[PBE] ordered In0.5Ga0.5ScO3 [Cm]: electron effective mass = 0.38 m_0
[PBEsol] ZrTi2Si3O12 [P1] (remark: doubtful): electron effective mass = 6.67 m_0
[r2SCAN] double perovskite Ba2CaMoO6 (remark: doubtful): electron effective mass = 0.90 m_0
[PBE+D3(BJ)] GeCrTe3 [R-3], 2D form, 2 monolayers (remark: doubtful: the gap is so narrow that the bands may be inverted): electron effective mass = 0.67 m_0
[TPSS] ordered HfSi0.5Ge0.5O4 [P-1]: electron effective mass = 0.59 m_0
[PBE+D3(BJ)] Janus SnSSe, 2D form, 1-layer slab: electron effective mass = 0.35 m_0
[r2SCAN+D4] Sb2SSeTe [R3m]: electron effective mass = 0.14 m_0
[r2SCAN] MoSSe [P63mc]: electron effective mass = 0.55 m_0
[r2SCAN] ordered Sn0.25Si0.75O2 [Immm]: electron effective mass = 0.36 m_0
[PBE+D3(BJ)] CaBiS2F [P4/nmm], 2D form, 1-layer slab: electron effective mass = 0.11 m_0
[PBE] LaOBiSeS, 2D form: electron effective mass = 0.13 m_0
[PBE] InScAl2O6 [R3]: electron effective mass = 0.42 m_0